[HSE06] wurtzite aluminum nitride, zinc–zinc defect pair (Zn_Al–Zn_Al), charge 0, spin 1, about Cs symmetry, nucleus: Al with 4 N at 1.87 to 1.90 Å, 1.87 Å from the atom with the most spin, mean of 2 alike (remark: sensitive to the k-mesh; the isotropic part lacks core polarization): ²⁷Al principal hyperfine constant Aii (smallest in magnitude) = -12.1 MHz, principal ²⁷Al hyperfine coupling of second-largest magnitude = -13.6 MHz, largest-magnitude principal component of A(²⁷Al) = -13.8 MHz